Simulation summary

formula  space group  case  method  remark  result
ordered Sn0.5Ge0.25Si0.25  P-4m2  neutral missing Si atom, 32-atom simulation cell, with respect to the elemental phases  LDA  doubtful: it includes the strain energy of another functional's geometry  E_f 1.17 eV
TaWSeTe3  Pm  -  GGA-PBEsol  -  N(E) within ~0.4 eV of EF 0.418 states/eV per atom
PtSnSe4  Imma  Fe substituting for Pt, 1 out of 4  MACE-MPA-0 (machine-learned potential)  -  substitutional energy 0.37 eV
Ti2TaRuAl8  Amm2  neutral Al vacancy (next to 6 Al, 2 Ru, 1 Ta and 3 Ti), 36-atom cell, from the pure elements  PET-MAD-S 1.6 (machine-learned potential)  -  E_f 1.91 eV
ZrSSe  P3m1  neutral S vacancy, 27-atom cell, from the pure elements  rev-vdW-DF2  -  E_f 3.58 eV
ordered Hf0.5Zr0.5N  P-6m2  -  GGA-PBEsol  -  N(E) within ~0.2 eV of EF 0.260 states/eV per atom; G_VRH 165.0 GPa; Hill-averaged Young's modulus 412.6 GPa; elastic modulus C11 529.5 GPa; elastic modulus C12 153.3 GPa; elastic modulus C13 136.7 GPa
NbTa2C3  I4/mmm  neutral missing Nb atom, 30-atom simulation cell  GGA-PBEsol  -  average outward displacement of the defect's nearest neighbors 0.023 Å; maximum change in position of a host atom 0.115 Å
ordered Hf0.5Ti0.5Si  R-3m  vanadium substituting for Ti, 1 out of 8  GGA-PBEsol  -  substitutional energy 0.97 eV
Pb3Se2Te  P-3m1  Ga substituting for Pb (next to 3 Se and 3 Te), under -1.5% of biaxial strain in the (0001) plane ({111} on the underlying cubic axes), 16.7% Ga  PBE0  -  calculated largest energy gap near the Fermi level 0.210 eV; calculated energy gap between occupied and unoccupied states 0.000 eV
Si2GeO6  C2  -  r²SCAN  -  CBM effective mass 0.52 m_0
GaCuSe2  P4/mmm  -  GGA-PBEsol  -  N(E) within ~0.4 eV of EF 0.394 states/eV per atom
CdGeI4  Pm  -  MACE-MPA-0+D3(BJ) (machine-learned potential)  -  heat of formation -0.78 eV atom⁻¹
SiSSe  Pc  -  PBE0@PBE  -  calculated energy gap 3.74 eV
(010) V2MgO6 surface  C2/m  d_slab = 6.9 Å  BLYP  -  calculated energy gap 2.83 eV
SnPbO2  P4/nmm  atomically thin sheet, N = 3 layers  revPBE+D3(BJ)  -  calculated energy gap 0.92 eV
(11-20) ScBa2CAs surface  P-6m2  d_slab = 8.3 Å  GGA-PBE  -  mean NN distance 2.750 Å; film thickness measured between the outermost atomic centers 7.162 Å; minimum interatomic distance 2.115 Å
Ge2RhVTe6  R3  atomically thin sheet, 1-layer-thick film  LDA  -  net spin moment 0.21 μ_B/atom
BaCaSb4  Pm  Cd substituting for Sb (site 4 of 4), 1 in 16  MACE-MPA-0 (machine-learned potential)  -  substitutional energy 0.14 eV
(110) Hf2MgN3I surface  P4/mmm  d_slab = 9.0 Å  GGA-PBE  -  surface formation energy 0.48 J m-2
PdNiGeSi  P21/m  -  r²SCAN  doubtful: it includes the strain energy of another functional's geometry  heat of formation -0.40 eV atom⁻¹
CuSe  P4/nmm  sheet, 4 layers  PBE+D3(BJ)  -  N(E) within ~0.2 eV of EF 0.679 states/eV per atom
Mg2Cu3Si  P63/mmc  (10-10) surface, 4.3 Å film  r²SCAN  doubtful  N(E) within ~0.2 eV of EF 0.441 states/eV per atom
GaAl2PAs2  Imm2  -  PET-OMat-S (machine-learned potential)  -  Ga3PAs2–Al3PAs2 mixing energy (Imm2 endmembers as reference) 4.445 meV per atom
Al4GaAs3Sb2  Cm  neutral As antisite on the Al site (site 2 of 4), 30-atom simulation cell, with respect to the elemental phases  SevenNet-l3i5+D3(BJ) (machine-learned potential)  -  E_f 1.42 eV
1T-PtSe2  P-3m1  neutral Pt self-interstitial, biaxially strained by -2% in the (0001) plane, supercell of 27 atoms, platinum-rich  GGA-PBE  doubtful: it includes the strain energy of another functional's geometry  E_f 2.78 eV
AuAgCs2I3Cl3  Fmm2  -  GGA-PBE  -  cell volume per atom 39.6 Å3/atom
Pt2STeSe2  P3m1  -  SevenNet-0 (machine-learned potential)  doubtful: it includes the strain energy of another functional's geometry  heat of formation -0.33 eV atom⁻¹
BiSbSe2I2  Pmn21  P substituting for Se (next to 1 Bi and 2 Sb), 1 in 8  PBE+D3(BJ)  -  unit-cell edge length a 4.109 Å; unit-cell parameter b 8.644 Å; unit-cell parameter c 10.50 Å; mean distance between the dopant and its 3 nearest neighbours 2.660 Å; relative change in volume per atom -0.749 %
TaLuO4  I4_1/amd  -  GGA-PBE  -  bulk modulus K 135 GPa
Sn2SiGe3  P3m1  In substituting for Sn (site 2 of 2), with 25% indium  GGA-PBEsol  -  N(E) within ~0.4 eV of EF 0.179 states/eV per atom
ZnCu  -  thin (110)-oriented layer, thickness ~8 Å, Ag replacing the outermost Cu atoms  GGA-PBE  -  work function 4.43 eV
Hf4N3  I4/mmm  P substituting for N (site 1 of 2), with 16.7% phosphorus  GGA-PBEsol  -  unit-cell edge length a 4.602 Å; unit-cell parameter c 9.227 Å; mean distance between the dopant and its 6 nearest neighbours 2.435 Å; relative change in volume per atom 7.936 %